{"compound": "NbCoAl", "space_group": "Amm2", "system": "+0.5% uniaxial strain along [010]", "method": "DFT (PBEsol)", "density of states within about 0.4 eV of the Fermi level [states/eV per atom]": 0.946, "energy relative to the unstrained cell [meV/atom]": 0.278, "uniaxial stress, positive in tension [GPa]": 1.501}
{"compound": "covellite CuS", "space_group": "P63/mmc", "system": "+3.6% uniaxial strain along [0001]", "method": "DFT (PBEsol)", "density of states within about 0.4 eV of the Fermi level [states/eV per atom]": 0.313}
{"compound": "ZrMn₄Al₈", "space_group": "I4/mmm", "system": "at 2 GPa", "method": "DFT (PBEsol)", "density of states within about 0.4 eV of the Fermi level [states/eV per atom]": 0.650}
{"compound": "Pd2Ni6Ge7Si", "space_group": "Pm", "method": "DFT (PBEsol)", "density of states within about 0.4 eV of the Fermi level [states/eV per atom]": 0.302}
{"compound": "Ti₈CN₃", "space_group": "C222", "system": "+3.6% biaxial strain in the (001) plane, other dimensions held", "method": "DFT (PBE)", "density of states within about 0.4 eV of the Fermi level [states/eV per atom]": 0.563}
{"compound": "W₃MoSe₂Te₆", "space_group": "Pm", "method": "DFT (LDA)", "density of states within about 0.4 eV of the Fermi level [states/eV per atom]": 0.296}
{"compound": "ZrTiN2", "space_group": "P2/m", "system": "+2.4% uniaxial strain along [001], other dimensions held", "method": "DFT (LDA)", "density of states within about 0.4 eV of the Fermi level [states/eV per atom]": 0.382}
{"compound": "ordered Hf₀.₆₂₅Zr₀.₃₇₅N", "space_group": "Cm", "system": "-3% uniaxial strain along [010]", "method": "DFT (PBEsol)", "density of states within about 0.4 eV of the Fermi level [states/eV per atom]": 0.293, "uniaxial stress, positive in tension [GPa]": -11.59}
{"compound": "iron telluride (FeTe)", "space_group": "Cmme", "system": "+2.4% biaxial strain in the (001) plane", "method": "DFT (LDA)", "density of states within about 0.4 eV of the Fermi level [states/eV per atom]": 0.873, "largest spin moment on one atom [μB]": 1.708, "measured": "unstrained FeTe (P4/nmm): ordered moment = 2 μB (for Fe, approximate value, slight excess Fe, neutron diffraction)"}
{"compound": "ZrMoSi4", "space_group": "P2", "method": "DFT (PBEsol)", "density of states within about 0.4 eV of the Fermi level [states/eV per atom]": 0.295}
{"compound": "CrNbN₂", "space_group": "P6̄m2", "system": "no spin", "method": "DFT (PBE)", "density of states within about 0.4 eV of the Fermi level [states/eV per atom]": 0.641}
{"compound": "iron(II,III) oxide (Fe₃O₄)", "space_group": "Fd3̄m", "method": "DFT (PBEsol)", "remark": "not the ground state", "density of states within about 0.4 eV of the Fermi level [states/eV per atom]": 0.856, "spin polarisation near the Fermi level [%]": -93.59, "largest spin moment on one atom [μB]": 3.059, "measured": "ordered moment = 3.7 μB (powder, for Fe, 298 K, B (octahedral) site, room temperature uncertain)"}